Computed values

Task: estimate the HSE06 hybrid DFT result for the (11-20) surface of ordered Si0.5Ge0.25Sn0.25 in R3m (4.1 Å film, hydrogen-capped).
Answer: conduction band minimum below the vacuum level 2.65 eV

Task: estimate the rVV10 result for a 2D sheet of ordered In0.5Ga0.5Se in Cm (3 layers).
Answer: cleavage energy 0.46 J/m^2